Computed values

In0.1875Ga0.8125Sb/In0.25Ga0.75As0.3125Sb0.6875 on InP0.5625Sb0.4375(001) by HSE06 + spin-orbit coupling → CBO (second layer relative to the first layer) -0.265 eV, VBO (first layer relative to the second layer) 0.082 eV, calculated band gap Eg of the first layer 0.389 eV, calculated band gap Eg of the second layer 0.206 eV
BaHfxTi1−xO3 (x = 0.75)/Ba0.5Pb0.5Hf0.25Sn0.75O3 grown on Ba0.5Pb0.5Hf0.25Sn0.75O3(001) by a dielectric-dependent hybrid + spin-orbit coupling (remark: this method failed a lab check: barrier for electrons) → CBO (second layer relative to the first layer) -0.047 eV
In0.6875Al0.125Ga0.1875P/GaAs1−xPx (x = 0.125) grown on AlAs(001) by HSE06 + spin-orbit coupling → CBO (second layer relative to the first layer) -0.052 eV, VBO (first layer relative to the second layer) -0.443 eV, calculated band gap Eg of the first layer 1.860 eV, calculated band gap Eg of the second layer 1.365 eV
Al0.9375Ga0.0625P/Al0.3125Ga0.6875P on In0.0625Al0.9375P(001) by HSE06 + spin-orbit coupling → CBO (second layer relative to the first layer) 0.340 eV, VBO (first layer relative to the second layer) -0.399 eV, calculated band gap Eg of the first layer 2.198 eV, calculated band gap Eg of the second layer 2.138 eV